{"formula": "a-Ga-Zn-O (cation ratio Ga:Zn = 1:1)", "case": "O atom (bonded to 2 Ga and 2 Zn; 3.72 Å from the defect) at interstitial H (charge +1; as a hydroxyl; nearest metals Ga at 2.4 Å, Zn at 2.4 Å, Ga at 3.0 Å, Zn at 3.1 Å and Zn at 3.5 Å)", "xc": "LAK on r2SCAN geometries", "remark": "such values missed their lab check; a learned potential made the glass; the sign means little, as η is near 1", "¹⁷O quadrupole coupling constant (C_Q) [MHz]": -3.27}
{"formula": "CoSi₂(001)/Pca2_1-Hf₀.₅Zr₀.₅O₂(001)/CoSi₂(001) junction in short circuit with Si termination of both electrodes", "case": "8 cation planes thick, ordered alloy, fluorite-type CoSi2 strained to fit the film, abrupt single-domain model, polarization counted from cubic fluorite, with 1/2 H added for each outermost cation at its top interface, polarized away from the top interface, planes counted from the interface that the polarization points away from", "xc": "r2SCAN+rVV10", "remark": "not checked against measurements; the electrode is strained by up to 5.1%", "local cation–anion polar displacement normal to the interface at cation plane 2 [Å]": 0.29, "local cation–anion polar displacement normal to the interface at cation plane 3 [Å]": 0.30, "local cation–anion polar displacement normal to the interface at cation plane 4 [Å]": 0.30, "local cation–anion polar displacement normal to the interface at cation plane 5 [Å]": 0.30, "local cation–anion polar displacement normal to the interface at cation plane 6 [Å]": 0.30, "local cation–anion polar displacement normal to the interface at cation plane 7 [Å]": 0.29}